r2SCAN gives Cs2Cu3AcF12 in R-3m a PDOS(EF) of copper 3d orbitals per eV per atom of Cu of 0.16, a PDOS(EF) of actinium 6d orbitals per eV per atom of Ac of 0.001, a PDOS(EF) of actinium 5f orbitals per eV per atom of Ac of 0.00 and a PDOS(EF) of fluorine 2p orbitals per eV per atom of F of 0.014. r2SCAN gives Mg3P2 in R-3c an energy separation between the two highest valence bands of 0.42 eV. r2SCAN+rVV10 gives Ba3GeSe4 in Pm an average volume per atom of 33.1 A^3/atom. r2SCAN+SOC predicts that C10H17N7O2 in P-1 has an energy separation of the spin-split valence bands of 0.00 meV, a valence-band spin-splitting strength αv of 0.00 eV Å, a CB spin splitting of 0.00 meV and a k-linear conduction-band spin-splitting coefficient of 0.00 eV Å.